MgNb2Ir3Sb3 [Cc] by r2SCAN shifted to the HSE06 gap => RI at 589 nm (along b) 4.92, refractive index n for 589 nm light polarised nearly normal to the b–c plane 4.93, refractive index at 589 nm at 6° to the c axis 5.20
YCuSnS3 [Ama2] by r2SCAN shifted to the HSE06 gap => refractive index along the a axis at 589 nm 3.03, RI at 589 nm (along b) 3.12, refractive index nc at 589 nm 3.06
CsAsP2O8 [R-3] by r2SCAN shifted to the HSE06 gap => ordinary refractive index at 589 nm 1.64, refractive index nc at 589 nm 1.68
MgMnGe2O6 [P21/c] by r2SCAN+U shifted to the HSE06 gap => refractive index at 589 nm at 27° to the c axis 1.81, RI at 589 nm (along b) 1.83, refractive index for 589 nm light polarised at an angle of 12° to the a-axis 1.83
K2AgSbCl6 [P-1] by r2SCAN+rVV10 shifted to the HSE06 gap => refractive index n at 42° from [010] (λ = 589 nm) 2.10, refractive index for 589 nm light polarised at an angle of 41° to the a-axis 2.11, refractive index n for 589 nm light polarised almost normal to the a–b plane 2.15
C9H11Cd2NO13 [P-1] by r2SCAN+rVV10 shifted to the HSE06 gap => refractive index n for 589 nm light polarised nearly normal to the b–c plane 1.63, refractive index n at 23° from [010] (λ = 589 nm) 1.81, refractive index at 589 nm at 24° to the c axis 1.85
Cr4Zr3NbF24 [Pm] by r2SCAN+U shifted to the HSE06 gap => RI at 589 nm (along b) 1.48, refractive index for 589 nm light polarised at an angle of 35° to the a-axis 1.51, refractive index at 589 nm at 35° to the c axis 1.53
Ba2SnSe2S2 [P21/m] by r2SCAN+rVV10 shifted to the HSE06 gap => RI at 589 nm (along b) 2.38, refractive index at 589 nm normal to the bc plane 2.41, refractive index nc at 589 nm 2.52